[r2SCAN with HSE06 band edges] orthorhombic BiVO₄ (Pbcn), v_{O} center, on the 8d position, fractional coordinates 0.15, 0.31, 0.04 (remark: further charges may be stable): emission FWHM at 300 K for hole capture in charge state +1 = 0.68 eV